DFT results

Zr5WZn2 (No. 139) was studied in PBEsol, where its average volume per atom equals 18.8 Å3/atom.
In experiments on Bi2GeO5 (orthorhombic, Cmc21), the optical gap is 3.35 eV (powder, nanostructure, from absorption edge near 370 nm, nanosheet microflowers, UV-vis diffuse reflectance). Within r²SCAN, Bi2GeO5 (No. 36) (-1% (100) biaxial strain) is found to have a calculated smallest direct gap of 3.189 eV.
RbHgTlCl6 (No. 149) was studied in HSE06, where its elastic constant C33 equals 13.60 GPa, its elastic constant C44 equals 5.04 GPa, its isotropic Poisson ratio (VRH) equals 0.410, its aggregate compressional wave velocity VP equals 2.181 km/s, its S-wave velocity of the polycrystalline material equals 0.852 km/s and its θD from the mean sound velocity equals 89.33 K.
Within BLYP, La2PdCdSb2O2 (No. 115) is found to have a D(E) averaged from about 0.2 eV below to about 0.2 eV above EF of 0.324 states/eV per atom.
Within r²SCAN, HfBi (No. 198) is found to have a bulk elastic modulus of 103 GPa.
Within r²SCAN, PtCu6 (No. 148) (same cell size and shape as NiCu6) is found to have a mean nearest-neighbor separation of 2.470 Å and an average nearest-neighbor distance at the 12-coordinate Pt site of 2.535 Å.
Within r²SCAN+D3(BJ), ordered Hf0.75Zr0.25S0.75Se1.25 (No. 8) is found to have a formation energy of -1.69 eV per atom.
TaW6Co (No. 123) was studied in HSE06, where its frequency of the lowest Γ-point optical mode (negative values denote imaginary frequencies) equals 121.1 1/cm.
Within PBEsol, Fe7Ru3PdNi3 (No. 99) (remark: doubtful) is found to have an average volume per atom of 11.7 Å3/atom.
Within PET-OMat-S (machine-learned potential), Nb4GaC2P (No. 187) (under 3 GPa pressure) is found to have an average volume per atom of 14.1 Å3/atom.
Ti4RhCo3 (No. 123) was studied in PBEsol, where its average volume per atom equals 13.1 Å3/atom.
Sc4Ni (No. 87) was studied in PET-OMat-S (machine-learned potential), where its formation energy equals -0.17 eV per atom.